Computed values

At the r2SCAN+rVV10 level, HgPuSe4Tl2 [P2/m] shows an electron effective mass of 8.30 m₀.
According to r2SCAN+rVV10, C10H8N12O2Zn2 [C2/c] has an electron effective mass of 5.80 m₀.